Simulation summary

With MACE-MPA-0 (machine-learned potential), we obtain for Cd2ZnCuGe2O8 [Pm] (remark: doubtful: the cell and its end members may not have kept one structure) an excess enthalpy over a mechanical mixture of Pmc21 CdZnGeO₄ and Pmc21 CdCuGeO₄ of 4.129 meV per atom.